Simulation summary

Within r²SCAN ΔSCF, Mg on Al's site next to a vacancy of O in α-Al2O3 (R-3c) (charge -1, atom: Mg with 5 O at 1.96 to 2.19 Å, part of the defect) (remark: such values missed their lab check, which had only other elements; the frozen core may make Mg's shifts 10 to 20% too large) is found to have a Mg 2p BE shift referenced to the magnesium-on-aluminum defect with charge -1 of -0.07 eV, an initial-state term of ΔEB(Mg 2p) (reference: Mg on the Al site, defect charge -1) of 0.28 eV and a final-state contribution to the Mg 2p core-level shift relative to Mg on the Al site in charge state -1 of -0.35 eV.

Al on Ga's site next to Mg on Zn's site in InGaZnO4 (P2/m) (Ga and Zn ordered in rows, charge 0, atom: Mg with 5 O at 1.97 to 2.20 Å, part of the defect) was studied in PBEsol ΔSCF on r²SCAN geometries (remark: such values missed their lab check, which had only other elements; the frozen core may make Mg's shifts 10 to 20% too large), where its Mg 2p BE shift referenced to the magnesium-on-zinc defect with charge 0 equals 0.03 eV.

Within r²SCAN ΔSCF, the Mg_Al-Hᵢ complex in AlN (charge 0, atom: Mg with 4 N at 2.01 to 2.13 Å, part of the defect) (remark: such values missed their lab check, which had only other elements; the frozen core may make Mg's shifts 10 to 20% too large) is found to have a Mg 2p BE shift referenced to the magnesium-on-aluminum defect with charge -1 of 1.30 eV, an initial-state term of ΔEB(Mg 2p) (reference: Mg on the Al site, defect charge -1) of 1.21 eV and a final-state contribution to the Mg 2p core-level shift relative to Mg on the Al site in charge state -1 of 0.09 eV.

P on O's site in MgO (Fm-3m) (charge -1, atom: Mg with 5 O at 1.98 to 2.19 Å and 1 P at 2.27 Å, 2.3 Å from the defect) was studied in HSE06 ΔSCF on r²SCAN geometries (remark: such values missed their lab check, which had only other elements; the frozen core may make Mg's shifts 10 to 20% too large), where its Mg 2p core-level shift relative to the perfect crystal equals -1.04 eV.

The Mg_Si-Sn_Si complex in quartz (SiO₂) (P3₂21) (charge -2, atom: Mg with 4 O at 1.87 to 1.93 Å, part of the defect) was studied in HSE06 ΔSCF on r²SCAN geometries (remark: such values missed their lab check, which had only other elements; the frozen core may make Mg's shifts 10 to 20% too large), where its Mg 2p BE shift referenced to the magnesium-on-silicon defect with charge -2 equals 0.17 eV.

The Ga_Zn-Mg_Zn complex in ZnO (charge +1, atom: Mg with 4 O at 1.95 to 2.00 Å, part of the defect) was studied in HSE06 ΔSCF on r²SCAN geometries (remark: such values missed their lab check, which had only other elements; the frozen core may make Mg's shifts 10 to 20% too large), where its Mg 2p BE shift referenced to the magnesium-on-zinc defect with charge 0 equals 0.59 eV.

Within r²SCAN ΔSCF, the F_O-Mg_Hf complex in ZrHfO₄ (Pc) (polar orthorhombic phase, Hf and Zr in alternate (001) planes, charge -1, on the O site with 2 Hf at 2.04 to 2.13 Å and 1 Zr at 2.17 Å, atom: Mg with 1 F at 2.09 Å and 6 O at 2.10 to 2.50 Å, part of the defect) (remark: such values missed their lab check, which had only other elements; the frozen core may make Mg's shifts 10 to 20% too large) is found to have a Mg 2p BE shift referenced to the magnesium-on-hafnium defect with charge -2 of 0.38 eV, an initial-state term of ΔEB(Mg 2p) (reference: Mg on the Hf site, defect charge -2) of 0.32 eV and a final-state contribution to the Mg 2p core-level shift relative to Mg on the Hf site in charge state -2 of 0.06 eV.

The F_O-Mg_Hf complex in monoclinic HfO₂ (charge -1, on the O site with 3 Hf at 2.04 to 2.14 Å, atom: Mg with 6 O at 2.01 to 2.48 Å and 1 F at 2.19 Å, part of the defect) was studied in r²SCAN ΔSCF (remark: such values missed their lab check, which had only other elements; the frozen core may make Mg's shifts 10 to 20% too large), where its Mg 2p BE shift referenced to the magnesium-on-hafnium defect with charge -2 equals 0.49 eV, its initial-state term of ΔEB(Mg 2p) (reference: Mg on the Hf site, defect charge -2) equals 0.44 eV and its final-state contribution to the Mg 2p core-level shift relative to Mg on the Hf site in charge state -2 equals 0.05 eV.